Computed values

Crystal & Space group & Case & Functional & Remark & Result \\
\hline
N4 Nb2 Ta1 V1 & P-6m2, hexagonal & neutral vanadium monovacancy (v_V), 32-atom cell, μ_i = μ_i(pure element) & r2SCAN+rVV10 & - & E_form 4.36 eV \\
Hf5 N4 & I4/m, tetragonal & - & r2SCAN & - & cell volume per atom 12.8 Å^3/atom \\
Mg8 P1 Se7 & Imma, orthorhombic & middle dopant–dopant configuration & revPBE0 & doubtful: it includes the strain energy of another functional's geometry & pair interaction energy E_int (negative values indicate attraction) -0.028 eV \\
Hf3 N8 Ti1 Zr4 & Cm, monoclinic & neutral native N interstitial (N_i), 48-atom cell, μ_i = μ_i(pure element) & HSE06 & doubtful: it includes the strain energy of another functional's geometry & E_form 2.62 eV \\
Ga3 In1 N4 & I-42m, tetragonal & (100)-oriented surface, 9.3 Å thin film & PBEsol & - & IP 4.50 eV \\
YRh3P & I4mm & (100) surface, 7.9 Å film & SG4 & doubtful: it includes the strain energy of another functional's geometry & specific surface energy 1.93 J/m^2 \\
Sb2 Te1 Y3 & - & (10-10) surface slab, thickness ≈ 11 Å, indexed as {211} in the underlying cubic cell & HSE06 & - & calculated bandgap energy 0.00 eV \\
RuAgO4 & C2/c & - & TM & - & density of states within about 0.4 eV of the Fermi energy 0.509 states/eV per atom \\